Computed values

Calculations on CH2CCHCCH(a) → CH2CCHCC(a) + H(a) on NiAl(110)-Al/Ni with harmonic transition-state theory on r2SCAN+rVV10//rev-vdW-DF2 (remark: the same calculation in rev-vdW-DF2 missed its lab check on barriers) yield a log10 of the forward rate constant in s⁻¹ at 200 °C of 4.1, a log10 of the forward rate constant in s⁻¹ at 300 °C of 5.7, a log10 of the forward rate constant in s⁻¹ at 400 °C of 6.9, a log10 of the backward rate constant in site⁻¹ s⁻¹ at 300 °C and unit coverages of 5.8 and a log10 of the reactive sticking coefficient at 300 °C of 0.0.
With r2SCAN + transition-state theory, we obtain for low-density amorphous InGaZnO4 (5.24 g/cm³) with an O vacancy (sample #4, 168 atoms) (remark: a learned potential made the glass; not checked against measurements) a base-10 logarithm of the defect diffusivity in cm²/s at 100 °C in the +2 charge state of -23.5, a base-10 logarithm of the defect diffusivity in cm²/s at 200 °C in the +2 charge state of -19.2, a base-10 logarithm of the defect diffusivity in cm²/s at 300 °C in the +2 charge state of -16.4 and a base-10 logarithm of the defect diffusivity in cm²/s at 400 °C in the +2 charge state of -14.5.
With r2SCAN+rVV10 on rescaled rev-vdW-DF2 geometries, we obtain for arsenic replacing one silicon atom 2.8 Å beneath the C54-phase TiSi2(131) surface terminated by silicon and titanium (cell edges a₀ < b₀ < c₀) (remark: the same calculation in rev-vdW-DF2 missed its lab check on pure metals) a substitution energy E_sub with AsH3 gas minus 3/2 H2 as the As reservoir and solid Si as the Si reservoir of -0.65 eV and a ΔE_seg (this site minus the equivalent site at 4.6 Å depth) of 0.08 eV.
With LC-ωPBE-D3(BJ)/SMD//B3LYP-D4 with no outer waters, we obtain for the aqueous conversion of [Cu(C3H6NO2)(H2O)4]⁺ (octahedral, doublet, ligand bound by 1 amine N and 1 carboxyl O) to [Cu(C3H6NO2)(H2O)2]⁺ (square planar, doublet, ligand bound by 1 amine N and 1 carboxyl O) (balanced by liquid water; ligand, in any protonation state: β-alaninate) (remark: not checked against measurements) a ΔG° at 25 °C of 3.8 kJ mol⁻¹.
Calculations on the gas-phase dissociative ionization e⁻ + V(OMe)3 → V(OMe)2 + OCH3⁺ (rearranged) + 2 e⁻ with B2GP-PLYP-D3(BJ)//ωB97X-D3(BJ) (remark: not checked against measurements) yield a thermochemical onset at 0 K of 10.57 eV.
With DD-RSH-CAM, we obtain for Zn on Ga's site in wurtzite GaN (space group P63mc) (remark: a further charge may be stable; this method missed its lab check) a maximum stable charge state of 0.00 e and a lowest stable charge state of -1 e.
With HSE06 ΔSCF on r2SCAN+rVV10 geometries, we obtain for a Si atom (bonded to 3 O and C, and to O of the surface) of intact adsorbed SiPh(OMe)3 on hydroxylated m-HfO2(-111) with terminal and bridging OH coverages of 2.3 and 2.3 nm⁻² (areal coverage of 0.76 per square nanometer) (remark: its lab check passed, but had no case like this) a Si 2p3/2 binding energy (referenced to the vacuum level of the adsorbate-free surface, calibrated to one measured line) of 107.27 eV.
Calculations on a Ga atom (with a share of the trapped electrons; neighbours O at 1.87 and 1.94 Å; nearest metal Ga at 2.49 Å; 3.2 Å from the defect) at interstitial H (charge -1; as a hydroxyl; nearest metals Ga at 2.4 Å, Ga at 2.4 Å, Ga at 2.8 Å, Ga at 3.2 Å and Ga at 3.4 Å) in amorphous Ga2O3 with r2SCAN (remark: such values missed their lab check; a learned potential made the glass; metals trap two of the electrons, and in HSE06 such forms are almost never as stable as charge +1; includes a lasting rearrangement of the glass) yield a ⁷¹Ga QCC (C_Q) of 46.9 MHz and an asymmetry parameter of the nuclear quadrupole interaction of 0.87.
Calculations on CHC* dissociation to C2* + H* over the Ru/Si-terminated CsCl-type RuSi(110) slab with optB88-vdW//rev-vdW-DF2 (remark: the same calculation in rev-vdW-DF2 missed its lab check; the surface itself rearranges) yield an E_TS − E_IS, with the adsorbed reactant as initial state of 1.40 eV.
Calculations on chromium at an interstitial site in tetraboron carbide (space group Cm, No. 8) with HSE06 (remark: a lower state may be missing; less sure for a partly filled d or f shell; the host's gap may be too narrow; this method missed its lab check) yield a (2+/+) double donor level above the valence band of 1.18 eV, a (2+/+) double donor level below the conduction band of 2.62 eV, a (+/0) donor level above the valence band of 1.95 eV, a donor ionization energy (+/0) of 1.85 eV, an acceptor ionization energy (0/−) of 2.91 eV and a (0/−) acceptor level below the conduction band of 0.88 eV.
Calculations on oxygen vacancy with incorporated fluorine near the interface between amorphous Al2O3 and the amorphous In3GaZn2O8 beneath it (depth in a-In3GaZn2O8 = 0.6 Å, relative to interface 2) with HSE06 (remark: one site in one model; a lower structure may be missing; not checked against measurements) yield an energy gain on capture of a free F atom (positive if bound), Fermi level at the a-In3GaZn2O8 valence band maximum of 3.62 eV, an E_b(F) at E_F = midgap of a-In3GaZn2O8 (vs. free F atom, E_b > 0 means bound) of 4.76 eV and a F binding energy with E_F at the conduction band edge of a-In3GaZn2O8 (free-atom reference, positive = bound) of 5.89 eV.
With RPBE//rev-vdW-DF2, we obtain for RuI3 adsorbate on RuAl(100), Al-terminated (remark: the same calculation in rev-vdW-DF2 missed its lab check; some starts fell apart, so it may be short-lived) an adsorption energy E_ads (negative = bound) of -4.42 eV and an E_f [reference phases: Ru(s), HI(g), H2(g)] of -3.25 eV.
Calculations on La_Hf at the 180° domain wall on (100) in polar orthorhombic Hf0.5Zr0.5O2 (space group Pca2_1) (tetragonal pattern preserved, polar layers aligned, layered cation ordering alternating along c, charge state -1, defect at (0, 0, 0) in the nonpolar parent cell, one defect per 51 Å² of wall area, wall motion with O remaining inside its cation tetrahedron) with PBEsol on r2SCAN+rVV10 geometries (remark: not checked against measurements; the fixed cell favours places midway through a step; depends on the cell's width; uncorrected for its images' field, which can attract the wall) yield an overall barrier to wall passage through the defect, lower-barrier direction of 0.392 eV and a ΔE_barrier for the DW to pass the defect, overall, harder direction of 0.393 eV.
With HSE06-D3(BJ)//r2SCAN+rVV10, we obtain for the reaction Mo(PhEt)2 → Mo(PhEt)* + PhEt (Mo(PhEt)2 = bis(ethylbenzene)molybdenum) on non-crystalline Si3N4 with 4.3 surface NH2 and 4.3 surface NH per square nanometer (A = 1.16 nm² per cell) (remark: r2SCAN+rVV10 missed its lab check on barriers; a lower path may exist; a structure isn't fully relaxed; from a constrained structure, not a true saddle; its edge-sharing tetrahedra may be unusually reactive; one patch of a glass that a learned potential made; the slab has a lower form) an E_TS − E(separated reactants) of 0.70 eV.
Calculations on the gas-phase reaction dmbd → CH3C(CH2)CCH2 + CH3 (dmbd: 2,3-dimethylbutadiene) with a collision-limit estimate on CCSD(T)//PBE0-D3(BJ) with Lindemann falloff (remark: not checked against measurements) yield a log10 of the upper limit to the rate constant in s⁻¹ at 300 °C in 100 Pa of N2 of -15.0.
Calculations on chromium replacing aluminum in sapphire (aluminium oxide) (spin magnetic moments of 4 and 5 μB in charge states -1 and -2, respectively) with HSE06 (remark: from an extrapolated curve; such values missed their lab check) yield a Franck–Condon shift d_FC in charge state -2, from the geometry of charge state -1 of 1.82 eV and a dimensionless Huang–Rhys coupling constant S for the defect relaxing in charge state -2 from its charge -1 geometry of 51.
With RPBE on rescaled r2SCAN geometries, we obtain for fluorine at an interstitial site in dipalladium silicide (space group P-62m, No. 189) (minimum-energy position, CN = 1 (F–Si), via dissociation of HF into dissolved F and free H2) (remark: not checked against measurements) a solution energy without ZPE correction of 1.83 eV and an impurity solution energy after r2SCAN zero-point correction of 1.77 eV.
Calculations on an O atom (in H2O, which has no bond to the surface; bonded to 2 H; donating an H bond to Cl) of reacted H2O2 (split into H2O (with no bond to the surface) and O (on Si)) on chlorine-passivated Si(100)-2×1 surface with a single Cl on every dimer atom (areal coverage of 0.85 per square nanometer) with r2SCAN on r2SCAN+rVV10 geometries (remark: other products may be lower) yield a ground-state QTAIM charge of O of -1.25 e, a QTAIM charge of O in the presence of the core hole, including the hole's charge of -0.78 e and an extra electrons in the adsorbate's Bader volumes with the core hole relative to the ground state (overestimate of charge transfer) of 0.14.
With LAK on r2SCAN geometries, we obtain for a Zn atom (bonded to 5 O; 3.76 Å from the defect) at an O vacancy (charge 0; the missing O was bonded to 1 In and 3 Zn; nearest metals In at 1.5 Å, Zn at 1.8 Å, Zn at 1.9 Å, Zn at 2.6 Å and Zn at 3.0 Å) in a-In–Ga–Zn–O with cation ratio In:Ga:Zn = 5:1:6 (remark: such values missed their lab check; a learned potential made the glass) a C_Q(⁶⁷Zn) of 9.9 MHz.
Calculations on the reaction Ge2H6 → GeH2(GeH3)* + H* on clean p(2×2)-reconstructed Si0.5Ge0.5(100) surface with asymmetric dimers (supercell area 1.22 nm², p_gas = 10 Pa) with transition-state theory on HSE06-D3(BJ)//r2SCAN+rVV10 (remark: r2SCAN+rVV10 missed its lab check on sticking probabilities; a lower path may exist; one random arrangement of the alloy; the product can fall back, so it assumes a further step that takes 1 s) yield a log10 of the net rate per site in s⁻¹ at 150 °C, ignoring competing reactions of 4.3, a log10 of the net rate per site in s⁻¹ at 250 °C, ignoring competing reactions of 4.2, a log10 of the net rate per site in s⁻¹ at 350 °C, ignoring competing reactions of 3.7 and a log10 of the net rate per site in s⁻¹ at 450 °C, ignoring competing reactions of 2.5.
Calculations on an O atom (bonded to 2 In and 1 Ga; to 3 In and 1 Ga without the defect; 3.90 Å from the defect) at interstitial H (charge -1; as H on metal; nearest metals In at 1.7 Å, Zn at 2.3 Å, Ga at 3.0 Å, In at 3.4 Å and In at 3.4 Å) in a-In–Ga–Zn–O with cation ratio In:Ga:Zn = 2:1:1 with r2SCAN (remark: such values missed their lab check; a learned potential made the glass; usually not the lowest form at this charge) yield a ¹⁷O quadrupole coupling constant (C_Q) of -2.62 MHz and an asymmetry parameter of the nuclear quadrupole interaction of 0.81.
Calculations on the step N2H4* + O* → NH2NH* + OH* on Ru(0001) with a preadsorbed O coverage of 5.9 nm⁻² (in-plane cell area 1.02 nm²) with harmonic transition-state theory on rev-vdW-DF2 (remark: this method missed its lab check on clean surfaces' barriers; a lower minimum lies just before the saddle) yield a log10 k_fwd (s⁻¹ per site, unit coverages) at 200 °C of 10.6, a log10 k_fwd (s⁻¹ per site, unit coverages) at 300 °C of 10.9 and a log10 k_fwd (s⁻¹ per site, unit coverages) at 400 °C of 11.0.
Calculations on the reaction MoCpN(CO)* → MoCp(CO)* + N* on Mo(110) with harmonic transition-state theory on rev-vdW-DF2 (remark: this method missed its lab check on barriers) yield a log10 of the forward rate constant in s⁻¹ at 200 °C of 4.2, a log10 of the forward rate constant in s⁻¹ at 300 °C of 5.8 and a log10 of the forward rate constant in s⁻¹ at 400 °C of 6.9.
With PBEsol on HSE06 geometries, we obtain for interstitial H (charge +1; 5.7 Å into the amorphous SiO2 from the interface; nearest its centre are H at 0.0 Å, O at 1.0 Å and O at 1.9 Å) in a stack of amorphous HfO2/amorphous SiO2 heterostructure (remark: atoms' shifts narrowly missed their lab check; one small model of the interface) an initial-state O 1s binding energy shift due to the defect, for a single atom 1.0 Å from the defect centre of 3.36 eV, an initial-state O 1s binding energy shift due to the defect, for a single atom 1.9 Å from the defect centre of 1.26 eV, an initial-state Si 2p binding energy shift due to the defect, for a single atom 2.3 Å from the defect centre of 1.53 eV, an initial-state Si 2p binding energy shift due to the defect, for a single atom 2.4 Å from the defect centre of 1.59 eV, a mean initial-state O 1s core-level shift (CLS) in binding energy due to the defect for 2 atoms at 2.8 Å from its centre of 1.12 eV and an initial-state Si 2p binding energy shift due to the defect, for a single atom 2.9 Å from the defect centre of 0.90 eV.
Calculations on an O atom (bonded to 1 H at 1.02 Å, 1 Si at 1.67 Å and 1 In at 2.14 Å; bonded to the added H; 1.3 Å into the amorphous SiO2 from the interface) at an O vacancy with added 2 H (charge +4; 0.8 Å into the amorphous SiO2 from the interface) in a stack of amorphous SiO2/amorphous InGaZnO4 heterostructure with r2SCAN ΔSCF on HSE06 geometries (remark: atoms' shifts narrowly missed their lab check; one small model of the interface; includes a wider rearrangement of the stack; the passivant doesn't stay bonded at the defect; includes this model's interface dipole) yield an O 1s core-level shift with respect to the mean binding energy in the interior of a-InGaZnO4 without the defect of 4.08 eV.
Calculations on silicon replacing nitrogen in cubic boron nitride (defect density 1e20 cm-3, +2 charge state, 3 unpaired spins, electron-phonon scattering not included) with HSE06 (partly with r2SCAN force constants) + T-matrix and Boltzmann transport (remark: the same calculation in r2SCAN missed its lab check on dopants that give free carriers; the defect's scattering is probably a little low; leaves out scattering by the defect's spin or reorientation; from a small supercell, whose images affect the defect strongly) yield a κ_L (300 K, defect IFC perturbation only) of 509 W/mK.
With transition-state theory on HSE06-D3(BJ)//r2SCAN+rVV10, we obtain for the reaction MoH(C5H5)2* + H2 → MoH2(C5H5)2* + H* (with that H on an atom that held the fragment) on amorphous SiO2 with 4.1 OH per nm², carrying the product of O-H* + MoCp2H2 → O-MoH(C5H5)2* + H2 (supercell area 1.45 nm², p_gas = 10 Pa) (remark: not checked against measurements; a product has no bond to the surface, and might desorb; an approximate top, which may be no true saddle; one patch of a glass that a learned potential made; other bonds change too; the precursor's own reaction is doubtful; the slab has a lower form) a log10(k_−1/s⁻¹) for the reverse step at 250 °C of -0.2.
Calculations on the reaction O-H* + Hf(OiPr)4 → O-Hf(OiPr)3* + iPrOH (Hf(OiPr)4 = tetraisopropoxohafnium) on Cu2O(100) with 5.6 bridging OH per nm² (a model of copper's native oxide) (1.43 nm² cell, gas at 10 Pa) with transition-state theory on rev-vdW-DF2//r2SCAN+rVV10 (remark: this method missed its lab check on sticking probabilities; crowded by its periodic images) yield a log10(k_−1/s⁻¹) for the reverse step at 250 °C of 11.2 and a log10 of the reactive sticking coefficient at 250 °C of 0.0.
With RPBE//r2SCAN+rVV10, we obtain for the ligand transfer O* + TiF4 → O-TiF3* + F*, which hands F to a top In atom (originally bonded to 5 O) on bare bixbyite In2O3(111) (1.78 nm² cell) (remark: not checked against measurements) an adsorption energy E_ads prior to reaction, with negative values for exothermic adsorption of -0.52 eV.
Calculations on gaseous Fe(iPrCp)2 with PBE0-D3(BJ) yield a total dipole moment of 0.34 D, an E_HOMO of -5.74 eV, a theoretical energy difference between the LUMO and the HOMO of 5.54 eV, a ZPE of 892.2 kJ mol⁻¹, a S°_298 of 532 J/(mol K) and a strongest IR band position (harmonic) of 3126 1/cm.
With r2SCAN-D4//ωB97X-D3(BJ), we obtain for dissociative ionization of gaseous AlF by electron impact to form Al⁺ + F + 2 e⁻ (remark: not checked against measurements) a thermochemical onset at 0 K of 12.98 eV.
With scalar-relativistic CCSD(T), we obtain for a neutral Li atom interacting with a neutral Al atom in vacuum (lowest-energy electronic solution found, classical scattering integral over the repulsive part of the pair potential, energy as E_CM) (remark: not checked against measurements) a transport cross section at 100 eV of 1.34 Å², a transport cross section at 300 eV of 0.628 Å², a transport cross section at 1000 eV of 0.202 Å² and a transport cross section at 3000 eV of 0.0608 Å².